Computed values

C<sub>6</sub>H<sub>12</sub>N<sub>3</sub>OP in #160
functional: r2SCAN+D3(BJ)
E<sub>f</sub>: -0.2 eV atom⁻¹